DFT results

At the DFT (PBEsol) level, AuIF₆ (space group Fm3̄m, #225) (remark: without LO-TO splitting) shows a highest phonon wavenumber at q = 0 (without LO–TO splitting) of 441 cm^-1.